Simulation summary

Formula & Symmetry & System & Method & Remark & Result \\
\hline
ordered PbS$_{0.25}$Se$_{0.25}$Te$_{0.5}$ & No. 12 & - & SevenNet-0 (machine-learned potential) & without LO-TO splitting & maximum zone-center phonon frequency (no LO-TO splitting) 156 cm⁻¹ \\
CsAgF2 & R-3m & - & PBE & - & CBM effective mass 0.47 mₑ \\
Al4P3As & Cm & - & revPBE & - & orientationally averaged effective hole mass (harmonic average) 0.329 mₑ \\
Fe$_3$Co$_7$ & Amm2 & +1% biaxial strain in the (001) plane & PBEsol & - & maximum first-shell Fe–neighbour separation r$_{max}$ 2.500 Å; strain component in the direction normal to (001) -0.893 % \\